Formula, Symmetry, Theory, Remark, Mixing energy relative to MgZn5O6 and MgCd5O6 in the P3m1 structure [meV per atom]
MgZn4CdO6, P3m1, PBE+D4, doubtful: it includes the strain energy of another functional's geometry, 11.12